First-principles data

reaction SiH2I2* → SiH2I* + I* on Si-terminated IrSi(011) (axes b < a < c) precovered with 2.5 CH2CHCH2 per nm², supercell area of 1.57 nm² / rev-vdW-DF2 (remark: not checked against measurements; it may split as it lands) / reaction energy for separately adsorbed reactants and products -2.11 eV